DFT results

At the r2SCAN meta-GGA level, Ti₃Mo [Cmcm, no. 63] shows an energy of formation of -0.02 eV per atom.
According to DFT (PBEsol), C₄H₇I₂NS₂ [Cc, no. 9] (under uniaxial strain of +2.4% in the [010] direction, other dimensions fixed) has a lowest optical phonon at the zone centre (negative if imaginary) of 19.26 cm⁻¹, a mean electronic relative permittivity of 3.778 and a long-wavelength refractive index (mean over directions) of 1.944.